Computed values

At the B2GP-PLYP-D3(BJ)//ωB97X-D3(BJ) level, the gas-phase dissociation WCp(CO)(NO) → WCp(NO) + CO (remark: not checked against measurements; the double hybrid and the other functionals disagree; a ground state's spin is unsure) shows a bond dissociation energy D_0 of 3.29 eV.
According to r2SCAN-D4//ωB97X-D3(BJ), gaseous MoCl2Br3⁻ (triplet, anion of: tribromodichloromolybdenum) (remark: the singlet is spin-contaminated, so the true gap is probably about twice this) has an electronic energy difference (singlet minus triplet) of 0.37 eV.
According to r2SCAN+rVV10, In-doped zinc-blende GaN (33.3% of cations replaced) (unstressed, disorder represented by a single Ga₃₂In₁₆N₄₈ quasirandom cell) has an average QTAIM atomic charge of Ga of 1.65 e, an average QTAIM atomic charge of In of 1.54 e and an average QTAIM atomic charge of N of -1.61 e.
At the transition-state theory on ωB97M-V//PBE0-D3(BJ) level, the gas-phase reaction SnMe(NMe2)3 + HF → SnMeF(NMe2)2 + HNMe2 (remark: not checked against measurements; the reactants first form a complex; the barrier from the reactants' complex may be much higher; at the collision or kT/h limit) shows a base-10 logarithm of the per-molecule reaction rate in s⁻¹ at 400 °C and p(co-reactant) = 100 Pa of 6.9.